rev-vdW-DF2 run on Cr1 S2 (I-42d) (remark: doubtful: the cells may be in different spin or electronic states, so their differences needn't come from the stated change) finished: volume per atom = 21 Å³/atom